Calculated properties

Calculations on the reaction O-WF5* + MeNH2 → O-WF4(NHMe)* + HF (co-reactant's ligand exchange; following O-H* + WF6 → O-WF5* + HF; the grafted W is bonded to one O of the surface) on OH-terminated α-cristobalite SiO2(101) with 4.9 OH nm⁻² as single silanols (A_cell = 1.63 nm²) with RPBE//r²SCAN+rVV10 (remark: r2SCAN+rVV10 missed its lab check on barriers; a higher saddle may lie on the way) yield an activation barrier (from the adsorbed state) of 0.54 eV, a transition-state energy (relative to the separated reactants) of 0.50 eV, a reverse barrier (from an intermediate) of 0.53 eV and an overall barrier (largest rise from any state to a later one, desorption included) of 0.54 eV.